Simulation summary

LuNaSSe (R$\bar{3}$m, #166) / r2SCANh / calculated lowest direct band-gap energy E$_{dir}$ 3.688 eV